* bare W(100), one impact of a neutral 8 eV He atom, incident along the normal, on a line that passes 0.42 Å from W at the top and 1.76 Å from W 1.5 Å below the top, slab at 0 K, at the moment of the greatest force on the projectile: r2SCAN+rVV10 on r2SCAN geometries (remark: not checked against measurements; one trajectory, not a mean) potential energy (relative to the slab at rest and the projectile far away) 7.30 eV
* pristine platinum (111) surface, one impact of a neutral 6.8 eV Xe atom, at peak projectile force in an impact at 45° to the surface normal on a slab at 0 K, incoming line at perpendicular distances of 1.84 and 1.91 Å from two uppermost Pt atoms: RPBE on r2SCAN geometries (remark: not checked against measurements; one trajectory, not a mean) potential energy (relative to the slab at rest and the projectile far away) 2.86 eV
* H-passivated 2×1 Si(100) surface with each dimer atom capped by a single H, one impact of a neutral 25 eV Ar atom, incident along the normal, on a line that passes 0.35 Å from H 1.4 Å above the top and 0.28 Å from Si at the top, slab at 0 K, at the moment of the greatest force on the projectile: DFT-r2SCAN (remark: not checked against measurements; one trajectory, not a mean) potential energy (relative to the slab at rest and the projectile far away) 10.71 eV